{"formula": "a-Al₂O₃/a-InGaZnO₄ stack", "case": "Al atom (bonded to 4 O at 1.76 to 1.83 Å; 2.7 Å from the defect's centre; 1.7 Å into the amorphous Al2O3 from the interface) at an O vacancy with added N (charge +4; spin moment 1 μB; 0.4 Å into the amorphous Al2O3 from the interface) in a stack", "xc": "PBEsol ΔSCF on HSE06 geometries", "remark": "atoms' shifts narrowly missed their lab check; one small model of the interface; the mean of any spin-split line; includes a wider rearrangement of the stack; an unsure alignment; atoms move off their sites; the passivant doesn't stay bonded at the defect; the frozen core made Al's shifts 12% off in test molecules", "Al 2p core-level shift (CLS) referenced to the same atom in the defect-free cell [eV]": 1.78}
{"formula": "2H-aluminum nitride", "case": "K on the Al site (KAl), charge -2, atom: Al with 4 N at 1.80 to 1.92 Å, 3.2 Å from the defect", "xc": "HSE06 ΔSCF on r²SCAN geometries", "remark": "such values missed their lab check, which had only other elements", "Al 2p core-level shift relative to the perfect crystal [eV]": -1.22}